At the HSE06 level, In-site Au (Au(In)) in ordered In0.25Al0.75P (P-43m) (ordered alloy) shows a distance from the Au atom to its nearest neighbour, P (charge +1) of 2.46 Å, a displacement of the Au atom from the lattice site (charge +1) of 0.01 Å, a distance from the Au atom to its nearest neighbour, P (charge 0) of 2.40 Å, a displacement of the Au atom from the lattice site (charge 0) of 0.14 Å, a distance from the Au atom to its nearest neighbour, P (charge -1) of 2.44 Å and a displacement of the Au atom from the lattice site (charge -1) of 0.02 Å.